MS2 run on Al₂GaAs₃ (No. 71) finished: density of states within about 0.4 eV of the Fermi level = 0.407 states/eV per atom
DFT (PBEsol) run on GaCuS₂ (No. 166), Va(Cu)⁰, 28-atom cell finished: density of states within about 0.4 eV of the Fermi level = 0.407 states/eV per atom